Simulation summary

- TaNbGe2Si2 in Amm2: PBEsol energy of formation -0.4 eV per atom